nickel monosilicide [Pnma], C_Ni–H_i pair (with C off-center), MnP type structure, 96-site supercell | r²SCAN (remark: not checked against measurements; may include binding to the vacancy beside C; the interaction reaches far, so further shells and periodic images may matter; only an order of magnitude, with no vibrational entropy) | base-10 logarithm of the mass-action constant for pair formation at 100 °C (dilute solution, concentrations per host atom): 12.9 | base-10 logarithm of the mass-action constant for pair formation at 400 °C (dilute solution, concentrations per host atom): 7.3
molybdenum [Im-3m], complex of substitutional Ru_Mo with off-centre F_Mo, 108-site supercell | PBEsol on rescaled r2SCAN geometries (remark: not checked against measurements; may include binding to the vacancy beside F; only an order of magnitude, with no vibrational entropy) | base-10 logarithm of the mass-action constant for pair formation at 100 °C (dilute solution, concentrations per host atom): 5.9 | base-10 logarithm of the mass-action constant for pair formation at 400 °C (dilute solution, concentrations per host atom): 3.7
hexagonal ruthenium metal [P6<sub>3</sub>/mmc], F-H complex (off-center substitutional F at the Ru site, interstitial H), supercell size: 96 sites | RPBE on rescaled r2SCAN geometries (remark: not checked against measurements; may include binding to the vacancy beside F; the interaction reaches far, so further shells and periodic images may matter; only an order of magnitude, with no vibrational entropy) | base-10 logarithm of the mass-action constant for pair formation at 100 °C (dilute solution, concentrations per host atom): 6.2 | base-10 logarithm of the mass-action constant for pair formation at 400 °C (dilute solution, concentrations per host atom): 3.7